Calculated properties

AgAuK₂O₄ (Amm2, orthorhombic), (010) face, 4.3 Å thick
functional: HSEsol
calculated smallest direct gap: 3.059 eV

SnK₂RbSb₃ (Cm, monoclinic), (010) face, 4.3 Å thick
functional: HSE
calculated smallest direct gap: 0.659 eV